DFT results

crystal & case & functional & remark & result \\
\hline
α-cristobalite SiO$_2$ (101) with silanol number α$_{OH}$ = 4.9 nm⁻² (single silanols) & C atom (in C7H12HfN; bonded to 3 H and N; C-N 1.46 Å) of the adsorbed product of the step O-Hf(C5H5)(NMe2)2* + H2 → O-HfH(C5H5)(NMe2)* + HNMe2 (earlier: HfCp(NMe2)3 binds at O-H and loses NMe2 as HNMe2), coverage 0.61 per nm² & PBEsol ΔSCF on r2SCAN+rVV10 geometries & not checked against measurements; the product may have lower forms & ΔBE(C 1s) vs. C bonded to 3 H and 1 N in HfCp(NMe2)3(g) 0.63 eV \\
bare Ru(0001) & C atom (in CH3; bonded to 3 H, and to 3 Ru of the surface) of the adsorbed product of the step GaMe3 → GaMe2* + Me*, coverage 0.99 per nm² & RPBE ΔSCF on r2SCAN+rVV10 geometries & not checked against measurements; the product may have lower forms & C 1s XPS chemical shift vs. gas-phase Ga(CH3)3 (C bonded to 3 H and Ga) after adding the surface's pre-adsorption work function -0.50 eV \\
hydroxylated m-HfO$_2$($\bar{1}$11) slab with 2.3 singly coordinated and 2.3 bridge-bonded OH groups per nm² of surface & C atom (in C8H20HfN2; bonded to 2 H, N and C; one of 4 alike) of the adsorbed product of the step O-H* + O-Hf(NEt2)3* → (O)2Hf(NEt2)2* + HNEt2 (earlier: Hf(NEt2)4 binds at O-H and loses NEt2 as HNEt2), coverage 0.76 per nm² & PBEsol ΔSCF on r2SCAN+rVV10 geometries & not checked against measurements; the product may have lower forms & core-level C 1s binding-energy shift (relative to C bonded to 2 H, N and C in gaseous Hf(NEt2)4) -0.52 eV \\
Mo(110)-(2×1) with 0.5 ML of O in threefold hollow sites & C atom (bonded to 2 H, C and Al; C-C 1.53 Å, C-Al 2.03 Å) of intact adsorbed AlEt3, coverage 0.89 per nm² & r2SCAN ΔSCF on r2SCAN+rVV10 geometries & not checked against measurements; at best metastable, as a reacted form is lower & core-level C 1s binding-energy shift (relative to C bonded to 2 H, C and Al in gaseous AlEt3, after adding the adsorbate-free surface's work function) -1.27 eV; initial-state part of the C 1s shift (relative to C bonded to 2 H, C and Al in gaseous AlEt3, after adding the adsorbate-free surface's work function) 1.41 eV; final-state (screening) part of the C 1s shift (relative to C bonded to 2 H, C and Al in gaseous AlEt3, after adding the adsorbate-free surface's work function) -2.68 eV \\